First-principles data

Compound	Space group	Method	Remark	Atomic volume [Å^3/atom]
Nb2SeS	Cm	r2SCAN	-	16.8
SmCuGe	P4/nmm	PBEsol	not the ground state	19.6